Simulation summary

formula; case; theory; remark; electron affinity [eV]
Sb2Te3; sheet, uniaxial strain of +4% in the sheet plane, transverse to the shortest primitive vector, no Poisson relaxation; DFT (PBE); -; 4.0
PtZrS4; sheet, uniaxial strain ε_yy = +1%, y in-plane and ⊥ shortest lattice vector; HSE06@PBE; -; 4.9
Mo3SSe5; sheet; HSE06@PBE; doubtful; 3.4
GaN; sheet; PBE+D3; -; 3.4
GeSb2S4; sheet; PBE+D2; doubtful; 4.9
TiZrS2Se2; sheet, +2% uniaxial strain along the shortest lattice vector; DFT (PBE); -; 5.4
MoWS4; sheet; BLYP; -; 3.7
Bi2MnTe4; sheet, in-plane ε_xx = ε_yy = +0.8%; PBE+U; -; 3.9
La2GeBr2; sheet, in-plane ε_xx = ε_yy = +2.4%; r2SCAN meta-GGA; -; 4.0
InSbSeTe2; sheet; DFT (PBE); -; 4.9
SnTiF8; sheet, in-plane ε_xx = ε_yy = -1%; LAK; -; 6.8
Ga2Tl2SSe3; sheet; DFT (PBE); doubtful; 5.3
AlSe; sheet, -0.75% uniaxial strain along a shortest lattice vector; DFT-LDA; -; 3.6
MoSe2; sheet, in-plane ε_xx = ε_yy = +0.75%; HSE06@PBE; -; 3.7
ZrHfSe2Te2; sheet, uniaxial strain of +6% parallel to the shortest primitive vector, no Poisson relaxation; DFT (PBEsol); -; 5.0
SnSSe; sheet; r2SCAN meta-GGA; doubtful; 5.2